DFT results

Q: What does DD-PBE0 on HSE06 geometries give for a defect pair of a substitutional gold atom and a carbon interstitial defect in elemental silicon (charge 0, spin 3/2, about Cs symmetry, nucleus: Si with 3 Si at 2.38 to 2.39 Å and 1 Au at 2.53 Å, 5.66 Å from the atom with the most spin) (remark: a state with opposed spins is lower; the ground state is unsure)?
A: The integrated spin magnetization in the atom's Voronoi volume is 0.073 electrons.